| Formula | Case | Functional | Remark | Standard deviation of the defect formation energy across sites (q = +1) [eV] | Formation energy standard deviation across sites (charge -1, -1 state restricted to the hydride) [eV] |
|---|---|---|---|---|---|
| interstitial hydrogen in amorphous InGaZnO₄ quenched at 3 K/ps | E_F at the CBM, referenced to ½H₂ | HISS | a learned potential made the glass; not checked against measurements | 0.22 | 0.31 |